Calculated properties

Formula & Symmetry & Functional & Remark & Result \\
\hline
orthorhombic MnHfO$_3$ & Ibca & r2SCAN+U & - & maximum local magnetic moment 4.21 Bohr magnetons; magnetization 0.00 T; FM stabilisation energy against the most favourable competing order -12 meV per magnetic atom \\
orthorhombic RbCuBr$_3$ & Pbcn & r2SCAN & - & maximum local magnetic moment 0.49 Bohr magnetons; magnetization 0.00 T; FM stabilisation energy against the most favourable competing order -9 meV per magnetic atom \\
Fr3NiCl5 & C2/m & r2SCAN+U & - & maximum local magnetic moment 1.66 Bohr magnetons; magnetization 0.00 T; FM stabilisation energy against the most favourable competing order -6 meV per magnetic atom \\
tetragonal LaMnSi$_3$ & I4mm & r2SCAN & - & maximum local magnetic moment 2.43 Bohr magnetons; magnetization 0.00 T; Fermi-level spin polarization magnitude 0.0 %; FM stabilisation energy against the most favourable competing order -24 meV per magnetic atom \\
monoclinic NaNi$_2$TeO$_6$ & C2 & r2SCAN+U & - & maximum local magnetic moment 1.68 Bohr magnetons; magnetization 0.00 T; FM stabilisation energy against the most favourable competing order -2 meV per magnetic atom \\
GaVO3 & R3c & PBE & - & maximum local magnetic moment 1.52 Bohr magnetons; magnetization 0.46 T; Fermi-level spin polarization magnitude 100 %; FM stabilisation energy against the most favourable competing order 46 meV per magnetic atom \\
FeAg7O2 & R-3m & r2SCAN & - & maximum local magnetic moment 3.78 Bohr magnetons; magnetization 0.00 T; Fermi-level spin polarization magnitude 0.0 %; FM stabilisation energy against the most favourable competing order -67 meV per magnetic atom \\
Eu3IBrF4 & I4mm & r2SCAN+rVV10 & the magnetic order is undecided & maximum local magnetic moment 6.78 Bohr magnetons; magnetization 1.30 T; FM stabilisation energy against the most favourable competing order 0.0 meV per magnetic atom \\
cubic Mn$_7$O$_8$ & Fm$\bar{3}$m & r2SCAN+rVV10 & - & maximum local magnetic moment 4.15 Bohr magnetons; magnetization 0.21 T; FM stabilisation energy against the most favourable competing order -99 meV per magnetic atom \\
orthorhombic CeCoC$_2$ & Amm2 & r2SCAN & - & maximum local magnetic moment 0.56 Bohr magnetons; Fermi-level spin polarization magnitude 55 % \\
tetragonal Li$_6$Mn$_3$O$_2$F$_8$ & P$\bar{4}$m2 & r2SCAN+U & - & maximum local magnetic moment 4.14 Bohr magnetons; magnetization 0.00 T; FM stabilisation energy against the most favourable competing order -66 meV per magnetic atom \\
KCrOF4 & I4 & r2SCAN+U & - & maximum local magnetic moment 0.81 Bohr magnetons; magnetization 0.08 T; FM stabilisation energy against the most favourable competing order 0.0 meV per magnetic atom \\